Calculated properties

compound, symmetry, functional, Debye temperature from elastic constants [K]
Ta3GeC, "Cmcm, orthorhombic", DFT (PBEsol), 393.7
ScLaO3, "C2/c, monoclinic", MACE-MPA-0 (machine-learned potential), 497.9
Rh4IrPtCu6, "Cm, monoclinic", PET-OMAD-S (machine-learned potential), 368.3
MgIrRhAl, "F-43m, cubic", DFT (PBEsol), 441.6
TiRu2Sb, P4/mmm, DFT (PBEsol), 394.1
Ag2CdSiSTe3, "Cm, monoclinic", DFT (PBEsol), 180.4
InAlO3, "R3c, rhombohedral", DFT (r2SCAN), 641.8
BaPdLiGa, "R3m, rhombohedral", DFT (PBEsol), 183.8
SrCdSbH, "P3m1, trigonal", DFT (PBEsol), 240.4
Zn4Se3Te, "Cm, monoclinic", DFT (PBEsol), 254.9
RbZnLuBr6, P312, DFT (PBEsol), 117.6
KCa2TaO5, "Immm, orthorhombic", DFT (PBEsol), 478.1